Mo1 Ta6 [No. 139], (001) surface, 11.5 Å slab | PBEsol | density of states within about 0.2 eV of the Fermi energy 0.998 states/eV per atom
Hf2 Si2 W1 [No. 127], (100) surface, 13.2 Å slab | HSE06 | density of states within about 0.2 eV of the Fermi energy 0.510 states/eV per atom